Calculated properties

Formula, Symmetry, Case, Theory, Remark, Result
Mo2V3, "R-3m, #166", under 12 GPa pressure, mBEEF, -, atomic volume 13 Å^3/atom
ordered Hf0.75Zr0.25S2, "C2/m, #12", -, r2SCAN, -, "⟨d_NN⟩ (S site, 3-fold coordination) 2.544 Å"
AlTe, Fmm2, -, HSE06+D3(BJ), -, computed band gap E_g 1.5 eV
Al2O3, "R3m, #160", +1.5% biaxial strain parallel to (0001), rigid-ion Morse (force field), -, E_strained − E_unstrained 6.361 meV per atom; mean in-plane stress (negative in compression) 7.518 GPa
BeNaP, "P-6m2, #187", -, ωB97X, -, computed E_g^dir 6.793 eV
TaCs2SBr5, "I4mm, #107", -, PBEsol, without LO-TO splitting, highest-frequency Γ mode without LO–TO splitting 465 cm-1
Al3AuSc2, "R-3m, #166", -, MACE-MPA-0 (machine-learned potential), -, lowest Γ-point phonon frequency excluding acoustic modes (imaginary reported as negative) 81.43 cm-1
RbIF, I4/mmm, -, AM05, without LO-TO splitting, highest-frequency Γ mode without LO–TO splitting 270 cm-1
ZrNb2Mg2, "I4/mmm, #139", -, r2SCAN, -, "density 5.365 g/cc; average nearest-neighbour interatomic distance 2.883 Å; cell parameter a 2.883 Å; unit cell dimension c 24.26 Å; ⟨d_NN⟩ (Nb site, 12-fold coordination) 3.060 Å"
In4S4TeSe, "Imm2, #44", +3% shear deformation between [010] and [001], CHGNet 0.3.0 (machine-learned potential), -, E_strained − E_unstrained 0.301 meV per atom; stress in shear 0.110 GPa
InRb2H5, "I4mm, #107", -, PBEsol, -, lowest Γ-point phonon frequency excluding acoustic modes (imaginary reported as negative) -213.8 cm-1; average electronic part of the relative permittivity 3.148; mean long-wavelength refractive index 1.774
AlCuRuIr, "F-43m, #216", -, PBEsol, -, "elastic stiffness coefficient c44 168.5 GPa; Drude ħω_p (rms average over x, y and z) 5.551 eV; direction-averaged ρλ 6.566 10⁻¹⁶ Ω m²; Poisson's ratio ν_H in the Hill approximation 0.304; longitudinal wave velocity of the polycrystalline aggregate 5.614 km s⁻¹; transverse elastic wave velocity in the polycrystal 2.977 km s⁻¹"
Si2SeO3, "C2, #5", -, HSE06, -, computed band gap E_g 5.2 eV
LiPtGa, P63/mmc, -, r2SCAN, -, "density 10.35 g/cc; average nearest-neighbour interatomic distance 2.561 Å; cell parameter a 4.369 Å; unit cell dimension c 5.274 Å; ⟨d_NN⟩ (Li site, 14-fold coordination) 2.816 Å"
ordered GeSe0.8Te0.2, "Immm, #71", -, PBEsol, doubtful: the cell is unstable against strain in DFT, G_Hill 38.30 GPa; Hill Young's modulus E_H 95.95 GPa; Poisson's ratio ν_H in the Hill approximation 0.253; longitudinal wave velocity of the polycrystalline aggregate 4.388 km s⁻¹; transverse elastic wave velocity in the polycrystal 2.524 km s⁻¹; Debye temperature (elastic) 296.6 K
FeInSrF6, "P3m1, #156", -, r2SCAN, -, formation energy -2.9 eV per atom